DFT results

We ran HSE06-D3(BJ)//r2SCAN+rVV10 on the etch step (*GeI)(*Si)2SiI → (*Si)2SiI2 + *Ge (I moving from its neighbour; once the site has reacted with 1 I2) on bare Si₀.₅Ge₀.₅(100) with buckled dimers (p(2×2)) (1.22 nm² cell) (remark: its k-points omit Γ, so the gap may be too wide; one random arrangement of the alloy) and found that its theoretical gap of the thin slab with its surface states (before the step) is 1.06 eV, its highest occupied level of the slab (before the step, relative to vacuum) is -5.72 eV and its lowest unoccupied level of the slab (before the step, relative to vacuum) is -4.66 eV.

When the etch step F2(g) → F (on a further Si) + F (on the site's neighbour Si and the site's own Si), with the surface's Si-Si (the named bond) parted (the first reaction of F2 near the Si-Si back bond of (*Si)2(*SiF)SiF; biaxially strained by -2%) on silicon (100) surface in the 2×1 reconstruction with one fluorine atom at each end of every dimer (1.14 nm² cell) is calculated with HSE06-D3(BJ)//r2SCAN+rVV10 (remark: its k-points omit Γ, so the gap may be too wide), the theoretical gap of the thin slab with its surface states (before the step) is 1.87 eV, the highest occupied level of the slab (before the step, relative to vacuum) is -6.98 eV, the lowest unoccupied level of the slab (before the step, relative to vacuum) is -5.11 eV and the theoretical gap of the thin slab with its surface states (with the products adsorbed) is 1.66 eV.

When the etch step (*O)SnF3 + HF(g) → *OH + SnF4(g) (HF breaking the last Sn-O back bond; once the site has reacted with 2 HF; Sn in place of the reacting Si atom; the site also has a dative bond to *OH) on α-cristobalite SiO₂(101) slab terminated by 4.9 single Si–OH groups per nm² of surface (1.63 nm² cell) is calculated with HSE06-D3(BJ)//r2SCAN+rVV10, the theoretical gap of the thin slab with its surface states (before the step) is 6.84 eV, the highest occupied level of the slab (before the step, relative to vacuum) is -9.62 eV, the lowest unoccupied level of the slab (before the step, relative to vacuum) is -2.78 eV, the theoretical gap of the thin slab with its surface states (after the step, with any gaseous product gone) is 7.51 eV, the highest occupied level of the slab (after the step, with any gaseous product gone, relative to vacuum) is -8.90 eV and the lowest unoccupied level of the slab (after the step, with any gaseous product gone, relative to vacuum) is -1.40 eV.

We ran r2SCAN+rVV10 on the reaction OH* + H2O2 → OOH* + H2O (surface group's replacement) on hydroxylated α-Al₂O₃(0001) with 15.3 bridging OH per nm² (1.37 nm² cell) (remark: the product isn't quite the equation's) and found that its theoretical gap of the thin slab with its surface states (after the step, with any gaseous product gone) is 4.42 eV.

We ran HSE06-D3(BJ)//r2SCAN+rVV10 on the reaction GaMe3 → GaMe2* + Me* (dissociative adsorption) on clean (1̄11) face of m-HfO₂ (1.31 nm² cell) and found that its theoretical gap of the thin slab with its surface states (before the step) is 5.62 eV, its highest occupied level of the slab (before the step, relative to vacuum) is -7.56 eV, its lowest unoccupied level of the slab (before the step, relative to vacuum) is -1.94 eV and its theoretical gap of the thin slab with its surface states (with the products adsorbed) is 4.21 eV.